Calculated properties

## Σ7(123) copper grain boundary with sulfur segregated to both interstitial site 1 and interstitial site 2
PET-MAD (a learned potential) results
segregation energy per defect: -0.947 eV
excess volume: 1.43 Å

## a Σ3(112) grain boundary in Mo with C in hole 1
LDA (Quantum ESPRESSO, on a learned potential's structure) results
segregation energy per defect: -1.54 eV

## Cu Σ7(123) GB with one vacancy at the expanded site and one at the compressed site
PET-MAD (a learned potential, grain ang: 18, relaxed ang: 13) results
segregation energy per defect: -1.19 eV
boundary energy: 0.924 J/m²
excess volume: 0.241 Å

## (10-14) grain boundary in ruthenium doped interstitially with carbon at position 1
PET-MAD (a learned potential) results
segregation energy per defect: -1.26 eV
boundary energy: 0.817 J/m²
excess volume: 0.354 Å